| crystal | system | method | remark | adsorption energy (negative if bound) [eV] |
|---|---|---|---|---|
| H2S on the (101) surface of α-cristobalite SiO2 carrying 4.9 Si–CH3 groups per nm² | molecular adsorbate, areal density 0.61 nm⁻² | rev-vdW-DF2//r2SCAN+rVV10 | not checked against measurements | -0.21 |
| Si2H6 adsorbed on OH-terminated amorphous HfO2 (6.7 OH nm⁻²) | molecular adsorbate, areal density 0.84 nm⁻² | ωB97M-V//r2SCAN+rVV10 | not checked against measurements; one small patch, and a learned potential made the glass | -0.68 |